Simulation summary

| formula | space group | method | calculated smallest direct bandgap minus fundamental bandgap of an isolated layer [eV] | depth of the highest occupied state below the vacuum level in an isolated layer [eV] | vacuum potential step across an isolated monolayer [eV] | calculated E_g(monolayer) − E_g(bulk) [eV] | net magnetic moment per unit area of a freestanding monolayer [μB per nm²] |
|---|---|---|---|---|---|---|---|
| ZrNBr (zirconium nitride bromide) | Pmmn | optB86b-vdW | 0.00 | 6.54 | 0.00 | 0.03 | 0 |